1. lanthanum chromium triantimonide [Pbcm]: r2SCAN+rVV10 nearest-neighbour bond length d(Cr–Sb) 2.73 Å, nearest-neighbour Sb–Sb distance 3.09 Å, nearest-neighbour bond length d(La–Sb) 3.32 Å
2. Ge13Si18P [Pm]: r2SCAN meta-GGA nearest-neighbour bond length d(Si–P) 2.31 Å, nearest-neighbour Si–Si distance 2.35 Å, nearest-neighbour bond length d(Ge–Si) 2.39 Å, nearest-neighbour bond length d(Ge–P) 2.40 Å
3. Rb4Zn2SnGe [Amm2]: r2SCAN meta-GGA nearest-neighbour bond length d(Zn–Ge) 2.39 Å, nearest-neighbour bond length d(Zn–Sn) 2.59 Å, nearest-neighbour Rb–Rb distance 3.64 Å, nearest-neighbour bond length d(Rb–Ge) 3.76 Å
4. Fr$_3$Pt$_2$O$_4$ [Cmcm]: r2SCAN meta-GGA nearest-neighbour bond length d(Pt–O) 2.01 Å, nearest-neighbour bond length d(Fr–O) 3.00 Å
5. NaTlOsCl6 [C2]: r2SCAN+rVV10 nearest-neighbour bond length d(Os–Cl) 2.33 Å, nearest-neighbour bond length d(Na–Cl) 2.73 Å, nearest-neighbour bond length d(Tl–Cl) 3.10 Å
6. LaCo$_5$Zn$_7$ [Imm2]: r2SCAN meta-GGA nearest-neighbour Co–Co distance 2.43 Å, nearest-neighbour bond length d(Co–Zn) 2.50 Å, nearest-neighbour Zn–Zn distance 2.60 Å, nearest-neighbour bond length d(La–Zn) 2.98 Å
7. ScTaNb$_2$C$_4$ [P2/m]: r2SCAN meta-GGA nearest-neighbour bond length d(Nb–C) 2.22 Å, nearest-neighbour bond length d(Ta–C) 2.24 Å, nearest-neighbour bond length d(Sc–C) 2.27 Å
8. Mg$_6$Rh$_2$Cu [P-3m1]: r2SCAN meta-GGA nearest-neighbour bond length d(Mg–Cu) 2.53 Å, nearest-neighbour bond length d(Mg–Rh) 2.67 Å
9. Ra$_2$LuTaO$_6$ [Fm-3m]: r2SCAN meta-GGA nearest-neighbour bond length d(Ta–O) 2.01 Å, nearest-neighbour bond length d(Lu–O) 2.23 Å, nearest-neighbour bond length d(Ra–O) 3.00 Å
10. TiRh5Zn2 [I4/mmm]: r2SCAN meta-GGA nearest-neighbour bond length d(Rh–Zn) 2.61 Å, nearest-neighbour Rh–Rh distance 2.67 Å, nearest-neighbour bond length d(Ti–Rh) 2.67 Å
11. NiFe5(PO4)6 [P1]: r2SCAN+U nearest-neighbour bond length d(P–O) 1.50 Å, nearest-neighbour bond length d(Fe–O) 1.89 Å, nearest-neighbour bond length d(Ni–O) 1.90 Å
12. SrAuZn$_2$Ge [I4mm]: r2SCAN meta-GGA nearest-neighbour bond length d(Zn–Ge) 2.57 Å, nearest-neighbour bond length d(Au–Ge) 2.61 Å, nearest-neighbour bond length d(Sr–Ge) 3.31 Å
13. FeRhPt$_2$ [I4/mmm]: r2SCAN meta-GGA nearest-neighbour bond length d(Fe–Rh) 2.72 Å, nearest-neighbour Pt–Pt distance 2.72 Å
14. La$_6$RuAg$_2$ [P2$_1$/c]: r2SCAN meta-GGA nearest-neighbour bond length d(La–Ru) 2.63 Å, nearest-neighbour bond length d(La–Ag) 3.06 Å
15. YSc2Te4 [C2/m]: r2SCAN+rVV10 nearest-neighbour bond length d(Sc–Te) 2.90 Å, nearest-neighbour bond length d(Y–Te) 3.04 Å
16. Ra2PoO5 [C2/c]: r2SCAN meta-GGA nearest-neighbour bond length d(Po–O) 2.01 Å, nearest-neighbour bond length d(Ra–O) 2.70 Å
17. Sr2(CN2)BrCl [Cm]: r2SCAN meta-GGA nearest-neighbour bond length d(C–N) 1.23 Å, nearest-neighbour bond length d(Sr–N) 2.62 Å, nearest-neighbour bond length d(Sr–Cl) 3.05 Å, nearest-neighbour bond length d(Sr–Br) 3.07 Å
18. Rb2CuRhBr6 [P-3m1]: r2SCAN+rVV10 nearest-neighbour bond length d(Rh–Br) 2.51 Å, nearest-neighbour bond length d(Cu–Br) 2.63 Å, nearest-neighbour bond length d(Rb–Br) 3.63 Å
19. PdZn$_{11}$In [C2/m]: r2SCAN meta-GGA nearest-neighbour Zn–Zn distance 2.53 Å, nearest-neighbour bond length d(Pd–Zn) 2.60 Å, nearest-neighbour bond length d(Zn–In) 3.10 Å
20. YCr$_2$Si$_2$ [I4/mmm]: r2SCAN meta-GGA nearest-neighbour Si–Si distance 2.39 Å, nearest-neighbour bond length d(Cr–Si) 2.48 Å, nearest-neighbour bond length d(Y–Si) 3.06 Å
21. Y3Au2Sn4 [C2/m]: r2SCAN meta-GGA nearest-neighbour bond length d(Au–Sn) 2.68 Å, nearest-neighbour bond length d(Y–Au) 3.00 Å, nearest-neighbour bond length d(Y–Sn) 3.13 Å
22. Ba$_2$PtSb$_3$ [Fmmm]: r2SCAN+rVV10 nearest-neighbour bond length d(Pt–Sb) 2.57 Å, nearest-neighbour bond length d(Ba–Sb) 3.49 Å
23. La2Cu5Ge3 [Ibam]: r2SCAN meta-GGA nearest-neighbour bond length d(Cu–Ge) 2.42 Å, nearest-neighbour bond length d(La–Ge) 3.18 Å
24. NaTlMoBr6 [P-31c]: r2SCAN+U+rVV10 nearest-neighbour bond length d(Mo–Br) 2.62 Å, nearest-neighbour bond length d(Na–Br) 2.95 Å, nearest-neighbour bond length d(Tl–Br) 2.99 Å